Computed values

DD-RSH-CAM with spin-orbit coupling predicts that rhombohedral ZnBe3Te4 (space group R3m, No. 160) has a theoretical DD-RSH-CAM minimum direct gap minus fundamental gap of 0.88 eV.
HSE06 (on a learned potential's structures, which DFT didn't relax again where its forces were small, with any size correction from that potential's own relaxations, and in HSE06's lattice) gives Be2Si3C4 (space group P-42m) (ion: Cu, by: interstitial, directions: 1) a HSE06 migration barrier of interstitial Cu along the lowest-energy path of 1.84 eV.
r²SCAN predicts that the (010) surface of Er3Ru2GaGe2 (space group Cmcm) (remark: on (010), nearest to Ga) has a r2SCAN activation energy for dissociation of adsorbed N2 of 0.94 eV and a transition-state (TS) energy for N2 splitting at the r2SCAN level of -0.68 eV.
r2SCAN+rVV10 gives CaAlSbTe (space group P63mc) a mean atomic volume of 30.9 Å³/atom.